{"compound": "Rb2TiBr2Cl4", "space_group": "I4/mmm, #139", "method": "LDA", "remark": "doubtful: it includes the strain energy of another functional's geometry", "mixing energy relative to Rb2TiBr6 and Rb2TiCl6 in the Fm-3m structure [meV/atom]": 3.530}